First-principles data

We ran HSE06 on the AlOCl(001) surface (space group #59) (Cl termination above Al, from the bulk band edges) and found that its electron affinity is 1.42 eV.